First-principles data

* monoclinic zirconia, oxygen vacancy next to the oxygen vacancy, charge -1, spin 1/2, on the O site with 4 Zr at a mean 2.21 Å and the O site with 4 Zr at a mean 2.21 Å, about Ci symmetry, nucleus: Zr with 7 O at 2.05 to 2.28 Å, 4.07 Å from the atom with the most spin, mean of 2 alike: r2SCAN on HSE06 geometries (remark: not checked against measurements) quadrupolar coupling constant of ⁹¹Zr -23.6 MHz